| Formula | Symmetry | Theory | Result |
|---|---|---|---|
| Fr4Pb3F10 | I4/mmm | r2SCAN | energy of formation -2.69 eV/atom |
| La8PdPt5 | I-4 | r2SCAN | density 9.48 g/cm³ |